First-principles data

Compound; Method; Height of Zr relative to the top atomic plane of the clean surface [angstrom]; Δr(Zr) relative to the lattice site [angstrom]; Distance between Zr and the closest Co atom [angstrom]; Distance between Zr and the closest Si atom [angstrom]; Bader net atomic charge Q(Zr) [e]; Largest host-lattice atomic displacement u_max [angstrom]
Zr_Si defect 4.4 Å beneath the Co/Si-terminated (100) surface of CoSi; rev-vdW-DF2; -4.30; 0.11; 2.49; 2.75; 1.34; 0.30